crystal & space group & system & method & remark & result \\
\hline
Fe$_{3}$Ir$_{2}$Ni$_{5}$ & #156 & under uniaxial strain of +3% in the [0001] direction & PET-OMat-S (machine-learned potential) & - & energy difference ΔE with respect to the unstrained lattice 9.230 meV per atom; applied uniaxial stress (σ > 0 for tension) 8.075 GPa \\
Ba$_{2}$TlNbO$_{6}$ & #148 & +1.6% uniaxial deformation along [0001], cell otherwise fixed & DFT (PBEsol) & - & energy difference ΔE with respect to the unstrained lattice 2.349 meV per atom; applied uniaxial stress (σ > 0 for tension) 3.140 GPa \\
AgCdGaTe$_{2}$Se & #9 & +3% biaxial strain in (100), no Poisson relaxation & DFT (r2SCAN) & doubtful: two programs disagree under PBEsol & energy difference ΔE with respect to the unstrained lattice 16.69 meV per atom \\
ZnS & #186 & under uniaxial strain of +1.5% in the [1$\bar{1}$00] direction & Stillinger-Weber (force field) & - & energy difference ΔE with respect to the unstrained lattice 0.817 meV per atom; applied uniaxial stress (σ > 0 for tension) 0.871 GPa \\
wurtzstannite copper zinc germanium sulfide & - & -1.6% axial strain in the [010] direction & MACE-MPA-0+D3(BJ) (machine-learned potential) & - & energy difference ΔE with respect to the unstrained lattice 1.206 meV per atom; applied uniaxial stress (σ > 0 for tension) -1.306 GPa \\
GaBN$_{2}$ & #115 & +2% uniaxial deformation along [110], cell otherwise fixed & PET-MAD-S 1.6+D3(BJ) (machine-learned potential) & - & energy difference ΔE with respect to the unstrained lattice 4.373 meV per atom; applied uniaxial stress (σ > 0 for tension) 8.404 GPa \\
Y$_{3}$ScO$_{6}$ & #148 & +4.5% uniaxial deformation along [0001], cell otherwise fixed & DFT (PBEsol) & - & energy difference ΔE with respect to the unstrained lattice 16.72 meV per atom; applied uniaxial stress (σ > 0 for tension) 8.711 GPa \\
Nb$_{3}$Ir & #223 & biaxially strained by -2.4% in the (111) plane & MACE-MPA-0 (machine-learned potential) & - & energy difference ΔE with respect to the unstrained lattice 18.67 meV per atom; half-trace of the in-plane stress tensor (compression negative) -7.099 GPa \\
In$_{6}$N$_{5}$As & #157 & under uniaxial strain of -0.8% in the [11$\bar{2}$0] direction & PET-OMAD-S (machine-learned potential) & - & energy difference ΔE with respect to the unstrained lattice 0.456 meV per atom; applied uniaxial stress (σ > 0 for tension) -1.037 GPa \\
Mn$_{3}$Al$_{5}$ & #65 & biaxially strained by +1.5% in the (001) plane & PET-OMat-S (machine-learned potential) & - & energy difference ΔE with respect to the unstrained lattice 3.428 meV per atom; half-trace of the in-plane stress tensor (compression negative) 2.567 GPa \\
SrHg$_{2}$InBi & #12 & biaxially strained by +1% in the (010) plane & BEEF-vdW & - & energy difference ΔE with respect to the unstrained lattice 0.659 meV per atom; half-trace of the in-plane stress tensor (compression negative) 0.305 GPa \\
HgZn$_{3}$S$_{3}$Te & #160 & biaxially strained by +0.8% in the (0001) plane & DFT (PBEsol) & - & energy difference ΔE with respect to the unstrained lattice 0.861 meV per atom; half-trace of the in-plane stress tensor (compression negative) 0.867 GPa \\
Ga$_{2}$PAs & #8 & biaxially strained by +3% in the (010) plane & DFT-LDA & - & energy difference ΔE with respect to the unstrained lattice 20.11 meV per atom; half-trace of the in-plane stress tensor (compression negative) 4.915 GPa \\
ScZn$_{3}$AlO$_{6}$ & #160 & biaxially strained by -0.75% in the (11$\bar{2}$0) plane & SevenNet-0 (machine-learned potential) & - & energy difference ΔE with respect to the unstrained lattice 0.941 meV per atom; half-trace of the in-plane stress tensor (compression negative) -1.717 GPa \\
ordered inverse spinel Zn$_{2}$TiO$_{4}$ & - & biaxially strained by -1.5% in the (001) plane & PET-OMat-S (machine-learned potential) & - & energy difference ΔE with respect to the unstrained lattice 2.957 meV per atom; half-trace of the in-plane stress tensor (compression negative) -2.862 GPa \\
tetradymite (Bi2Te2S) & R-3m & +2.25% shear strain between [1-100] and [0001] & rev-vdW-DF2 & - & energy difference ΔE with respect to the unstrained lattice 0.943 meV per atom; τ 0.405 GPa \\
K$_{2}$BaIrO$_{4}$ & #119 & biaxially strained by -1% in the (001) plane & MACE-MPA-0 (machine-learned potential) & - & energy difference ΔE with respect to the unstrained lattice 1.682 meV per atom; half-trace of the in-plane stress tensor (compression negative) -1.521 GPa \\
InGa3PSb3 & Amm2 & -3% biaxial strain in the (100) plane & PET-MAD-S 1.6 (machine-learned potential) & - & energy difference ΔE with respect to the unstrained lattice 17.83 meV per atom; half-trace of the in-plane stress tensor (compression negative) -3.544 GPa \\
wurtz-stannite Cu$_{2}$ZnGeSe$_{4}$ & - & biaxially strained by -1.6% in the (100) plane & vdW-DF2 & - & energy difference ΔE with respect to the unstrained lattice 3.614 meV per atom; half-trace of the in-plane stress tensor (compression negative) -1.432 GPa \\
Sn$_{5}$STe$_{4}$ & #166 & +2% biaxial strain in (10$\bar{1}$0), no Poisson relaxation & DFT (PBEsol) & - & energy difference ΔE with respect to the unstrained lattice 7.972 meV per atom; half-trace of the in-plane stress tensor (compression negative) 2.094 GPa \\
Ag3TeSe4 & Cmmm & -0.5% uniaxial strain along [001] & PET-OMat-S (machine-learned potential) & doubtful: the cells may differ in a second way, such as a distortion that only some of them made, so their differences needn't come from the stated change & energy difference ΔE with respect to the unstrained lattice -5.216 meV per atom; applied uniaxial stress (σ > 0 for tension) -0.145 GPa \\
SnSiO4 & P312 & -3% biaxial strain in the (0001) plane & rigid-ion Morse (force field) & - & energy difference ΔE with respect to the unstrained lattice 15.61 meV per atom; half-trace of the in-plane stress tensor (compression negative) -3.808 GPa \\
Mn$_{2}$GeSe$_{4}$ & #121 & -2.4% uniaxial deformation along [001], cell otherwise fixed & MACE-MPA-0 (machine-learned potential) & - & energy difference ΔE with respect to the unstrained lattice 1.971 meV per atom; applied uniaxial stress (σ > 0 for tension) -1.002 GPa \\
Ga$_{4}$AlAs$_{3}$Sb$_{2}$ & #44 & biaxially strained by +1.5% in the (100) plane & DFT (PBEsol) & - & energy difference ΔE with respect to the unstrained lattice 4.268 meV per atom; half-trace of the in-plane stress tensor (compression negative) 1.857 GPa \\
Y$_{7}$In$_{2}$Se$_{3}$ & #12 & biaxially strained by -1.5% in the (001) plane & DFT (PBEsol) & - & energy difference ΔE with respect to the unstrained lattice 3.321 meV per atom; half-trace of the in-plane stress tensor (compression negative) -1.355 GPa \\
C$_{4}$H$_{20}$Cl$_{6}$Ir$_{2}$O$_{6}$ & #2 & under uniaxial strain of -3% in the [100] direction & rVV10 & - & energy difference ΔE with respect to the unstrained lattice 0.868 meV per atom; applied uniaxial stress (σ > 0 for tension) -0.824 GPa \\
Cr$_{3}$Co & #223 & under uniaxial strain of -1.6% in the [001] direction & MEAM (force field) & - & energy difference ΔE with respect to the unstrained lattice 3.841 meV per atom; applied uniaxial stress (σ > 0 for tension) -6.432 GPa \\
RhPt$_{2}$AlGa & #65 & biaxially strained by +2.4% in the (100) plane & MACE-MPA-0 (machine-learned potential) & - & energy difference ΔE with respect to the unstrained lattice 10.74 meV per atom; half-trace of the in-plane stress tensor (compression negative) 4.982 GPa \\
TiBr2Cl & Amm2 & +1% biaxial strain in the (100) plane & rev-vdW-DF2 & - & energy difference ΔE with respect to the unstrained lattice 0.260 meV per atom; half-trace of the in-plane stress tensor (compression negative) 0.240 GPa \\
WP2 & Cmc21 & +3.6% shear strain between [100] and [001] & PET-MAD-S 1.6 (machine-learned potential) & - & energy difference ΔE with respect to the unstrained lattice 8.939 meV per atom; τ 5.399 GPa \\
Lu$_{4}$CuIn$_{3}$ & #123 & biaxially strained by +0.8% in the (001) plane & PET-MAD-S 1.6 (machine-learned potential) & - & energy difference ΔE with respect to the unstrained lattice 0.895 meV per atom; half-trace of the in-plane stress tensor (compression negative) 0.765 GPa \\
Pt$_{3}$SSe$_{3}$Te$_{2}$ & #8 & biaxially strained by -1% in the (001) plane & PET-OMat-S (machine-learned potential) & doubtful: it relaxed to a cell whose proportions differ from the given one's by over 8% & energy difference ΔE with respect to the unstrained lattice 1.962 meV per atom; half-trace of the in-plane stress tensor (compression negative) -1.328 GPa \\